Calculated properties

Calculations on N₂STi₄Zn [P6̄m2] with r²SCAN yield a resistivity times mean free path along worst axis of 30.4 ×10⁻¹⁶ Ω m².
Calculations on HfZrPt2Cu2In2 [P-4m2] with r²SCAN yield a resistivity times mean free path along worst axis of 23.0 ×10⁻¹⁶ Ω m².
Calculations on Au₂Ba₃Sn₇ [Cmmm] with r²SCAN yield a resistivity times mean free path along worst axis of 57.7 ×10⁻¹⁶ Ω m².
With r²SCAN, we obtain for Sr2CaAg2 [P4/mbm] a resistivity times mean free path along worst axis of 24.9 ×10⁻¹⁶ Ω m².